Simulation summary

tetragonal Fe6Si2N (space group I4/mmm, tetragonal) / r²SCAN / formation energy from the elements: -0.10 eV per atom